- wurtzite gallium(III) nitride, substitutional Os impurity at the Ga site, charge +3, spin 1, about C3v symmetry, nucleus: Ga with 4 N at 1.91 to 2.07 Å, 3.27 Å from the atom with the most spin, mean of 6 alike: HSE06 hybrid DFT (remark: the isotropic part lacks core polarization) ⁶⁹Ga principal hyperfine coupling constant (smallest in magnitude) 11.3 MHz, ⁶⁹Ga A-tensor eigenvalue of intermediate magnitude 11.5 MHz, ⁶⁹Ga A-tensor eigenvalue of largest magnitude 22.4 MHz